DFT results

an optimally tuned hybrid (PBE-based, with a spin-orbit correction) gives trigonal Tc₂CdO₇S in P3m1, trigonal a min. direct gap minus Eg (optimally tuned hybrid DFT) of 0.04 eV.
an optimally tuned hybrid (PBE-based, with a spin-orbit correction) predicts that orthorhombic GaGeP in Pmn2₁, orthorhombic has a min. direct gap minus Eg (optimally tuned hybrid DFT) of 0.15 eV.
an optimally tuned hybrid (PBE-based, with a spin-orbit correction) gives caesium silver bismuth chloride double perovskite in Fm3̄m, cubic a min. direct gap minus Eg (optimally tuned hybrid DFT) of 0.51 eV.
an optimally tuned hybrid (PBE-based, with a spin-orbit correction) predicts that trigonal CdMgS₂ in P3m1, trigonal has a min. direct gap minus Eg (optimally tuned hybrid DFT) of 0.00 eV.
an optimally tuned hybrid (PBE-based, with a spin-orbit correction) predicts that Bi₁₂PbO₂₀ sillenite has a min. direct gap minus Eg (optimally tuned hybrid DFT) of 0.00 eV.
an optimally tuned hybrid (PBE-based, with a spin-orbit correction) predicts that AgI3 in C2 has a min. direct gap minus Eg (optimally tuned hybrid DFT) of 0.16 eV.
an optimally tuned hybrid (PBE-based, with a spin-orbit correction) gives orthorhombic aluminum orthoarsenate in Cmmm, orthorhombic a min. direct gap minus Eg (optimally tuned hybrid DFT) of 0.00 eV.
an optimally tuned hybrid (PBE-based, with a spin-orbit correction) predicts that BaBeAlI7 in P1 has a min. direct gap minus Eg (optimally tuned hybrid DFT) of 0.15 eV.
an optimally tuned hybrid (PBE-based, with a spin-orbit correction) predicts that monoclinic NbPdBiO₅ in Pm, monoclinic has a min. direct gap minus Eg (optimally tuned hybrid DFT) of 0.38 eV.
an optimally tuned hybrid (PBE-based, with a spin-orbit correction) predicts that tetragonal V₂BaTl₄O₈ in I4₁/a, tetragonal has a min. direct gap minus Eg (optimally tuned hybrid DFT) of 0.02 eV.
an optimally tuned hybrid (PBE-based, with a spin-orbit correction) predicts that tetragonal TlGe₂IBr₄ in I4/mcm, tetragonal has a min. direct gap minus Eg (optimally tuned hybrid DFT) of 0.03 eV.
an optimally tuned hybrid (PBE-based, with a spin-orbit correction) gives triclinic Sb₃AsO₆ in P1̄, triclinic a min. direct gap minus Eg (optimally tuned hybrid DFT) of 0.00 eV.
an optimally tuned hybrid (PBE-based) predicts that tetragonal aluminium tetraoxycarbide in I4̄, tetragonal has a min. direct gap minus Eg (optimally tuned hybrid DFT) of 0.42 eV, an optimally tuned short-range exact-exchange fraction of 29.7 % and a spread of the Wannier function used for tuning of 3.93 Å².
an optimally tuned hybrid (PBE-based, with a spin-orbit correction) predicts that monoclinic Sb₂SiO₅ in C2/c, monoclinic has a min. direct gap minus Eg (optimally tuned hybrid DFT) of 0.19 eV.
an optimally tuned hybrid (PBE-based, with a spin-orbit correction) gives tetragonal ZnHgGeS₄ in I4̄, tetragonal a min. direct gap minus Eg (optimally tuned hybrid DFT) of 0.02 eV.
an optimally tuned hybrid (PBE-based, with a spin-orbit correction) predicts that orthorhombic SnZrO₄ in Pmn2₁, orthorhombic has a min. direct gap minus Eg (optimally tuned hybrid DFT) of 0.00 eV.